{"formula": "adsorbed cyclo-C(CHCH)CHCHCHCH on the (10-11) surface of ruthenium", "xc": "rev-vdW-DF2", "remark": "this method missed its lab check", "formation energy relative to CH4(g) and H2(g) [eV]": 4.93}